Calculated properties

compound; symmetry; case; method; remark; formation energy [eV per atom]; experiment
CaEuFe4Si4; Cmmm; -; HSE06; doubtful; -0.30; -
HfTiTaPd; P4mm; -; HSE06; doubtful: it includes the strain energy of another functional's geometry; -0.34; -
Au2Ba2OSr2; #139; -; PBEsol; -; -1.08; -
Hf2Se2Te4Ti; #12; 2D slab, 1 layer; MACE-MPA-0 (machine-learned potential); doubtful: it includes the strain energy of another functional's geometry; -0.97; -
pyroxene-type BiGaO3; -; -; SevenNet-0 (machine-learned potential); -; -1.58; -
OSU; #129; -; SevenNet-l3i5 (machine-learned potential); -; -2.39; -
Cs2I3Rb; #71; -; HSE06; -; -1.74; -
CoCuTi2; #225; -; r2SCAN; -; -0.15; -
Na2PRb; #59; -; PBEsol; -; -0.27; -
ordered WTe0.75Se2.25; #1; -; r2SCAN+rVV10; -; -0.20; -
ThCl4; I41/a; -; PBEsol; -; -2.26; formation enthalpy = -1186.8 kJ/mol (tetragonal, 298 K)
NScSnTi; #186; -; PBEsol; -; -1.32; -
HfIn2Se3; #11; -; rev-vdW-DF2; -; -0.84; -
AsC2SbTa4; #187; -; PBEsol; -; -0.53; -
ordered In0.5Ga0.5Bi; #122; -; BEEF-vdW; doubtful: it includes the strain energy of another functional's geometry; 0.03; -
ordered Hf0.8Zr0.2S0.8Se1.2; #8; 2D slab, 1 layer; rVV10; -; -1.35; -
VWGeSi3; Amm2; -; MACE-MPA-0 (machine-learned potential); -; -0.29; -
AgTe8V4; #216; -; HSE06; doubtful: it includes the strain energy of another functional's geometry; -0.53; -
HfNNb2; #129; -; optB88-vdW; doubtful: it includes the strain energy of another functional's geometry; -0.95; -
ordered MnP0.5As0.5; #31; -; MACE-MPA-0 (machine-learned potential); -; -0.48; -
Co2Si2W; #139; -; HSE06; doubtful: it includes the strain energy of another functional's geometry; 0.04; -
InGaS2; C2/c; -; PBEsol; -; -0.55; -
Sn5Ge3O8; Pmm2; -; rev-vdW-DF2; -; -1.36; -
ordered ZnS0.25Te0.25Se0.5; #6; -; SevenNet-l3i5 (machine-learned potential); -; -0.65; -